Simulation summary

Crystal  Symmetry  System  Functional  Result  expt.
Zn$_2$Hg$_2$SeTe$_3$  P3m1  -  MACE-MPA-0 (machine-learned potential)  atomic volume 32 Å³/atom  -
TaNbWMo  F-43m  +1.5% uniaxial strain along [001]  r2SCAN meta-GGA  theoretical density 13.66 g/cm3; mean distance to the closest neighbouring atom 2.796 angstrom; minimum first-shell coordination distance d$_{min}$ of Ta 2.796 angstrom; d$_{max}$ from Ta to its first coordination shell 2.796 angstrom; strain averaged over the two transverse directions -0.478 %  unstrained TaNbWMo (bcc, Im-3m): density = 13.75 g/cm³ (as-cast, near-equiatomic)